[PBE+D3(BJ)] MgNSe3 [R-3], sheet, 1 layer: cleaving energy = 0.44 J m⁻²
[DFT (LDA)] ScSbSeTe2 [R3m], sheet, 1 layer: cleaving energy = 0.29 J m⁻²
[PET-OMat-S+D3(BJ) (machine-learned potential)] HfSSe [P21/m], sheet, 2 layers: cleaving energy = 0.42 J m⁻²
[PBE+D3(BJ)] orthorhombic PbSn₃O₄ [Amm2], nanosheet, 1 layer: cleaving energy = 0.55 J m⁻²
[r²SCAN+D3(BJ)] orthorhombic WMoSSe₃ [Pmn2₁], nanosheet, 2 layers: cleaving energy = 0.48 J m⁻²
[PBE+D3(BJ)] WMoS4 [Pmmn], sheet, 1 layer: cleaving energy = 0.54 J m⁻²
[rev-vdW-DF2] monoclinic Sn₃PtSe₈ [C2/m], nanosheet, 2 layers: cleaving energy = 0.32 J m⁻²
[PBE+D3(BJ)] monoclinic In₄Ga₂Se₅S [Cm], nanosheet, 1 layer: cleaving energy = 0.31 J m⁻²
[r²SCAN+D3(BJ)] SnSSe [Cm], sheet, 1 layer: cleaving energy = 0.29 J m⁻²
[DFT (LDA)] hexagonal NbSSe [P6₃mc], nanosheet, 3 layers (remark: doubtful: it includes the strain energy of another functional's geometry): cleaving energy = 0.34 J m⁻²
[PBE+D3(BJ)] WTe2 [Pmn21], sheet, 1 layer: cleaving energy = 0.57 J m⁻²
[PET-OMAD-S+D3(BJ) (machine-learned potential)] monoclinic HfZrSn₂S₈ [Pm], nanosheet, 2 layers: cleaving energy = 0.59 J m⁻²